First-principles data

diffusion of the Co vacancy along the Σ5 (310)[001] symmetric tilt grain boundary in fluorite CoSi2; RPBE (remark: not checked against measurements); E_segr vs the same defect in bulk CoSi2 (<0 = bound): -1.07 eV
diffusion of the Co self-interstitial along the coincidence interface of Si-terminated CoSi2(111) with N-terminated wurtzite AlN(000-1), matched at 9:13 surface cells, rotated by 13.9°, AlN strained by 0.7% and 0.7%; RPBE (remark: the same calculation in r2SCAN missed its lab check; an idealized interface); E_segr vs the same defect in bulk CoSi2 (<0 = bound): 0.14 eV
diffusion of the Si self-interstitial along the coincidence interface of Si-terminated CoSi2(111) with Ti(0001), 7:12 interface supercell, azimuthal rotation 10.9°, misfit strain of -2.2% and -2.2% taken up by Ti; RPBE (remark: the same calculation in r2SCAN missed its lab check; an idealized interface; may depend on the cell's width; metastable, as the host can rebuild around the defect; the defect probably lies lower away from the interface; not relaxed in its magnetic state; the defect's lowest form includes an antisite, and might come apart; the interface was relaxed in a higher electronic state); E_segr vs the same defect in bulk CoSi2 (<0 = bound): -1.37 eV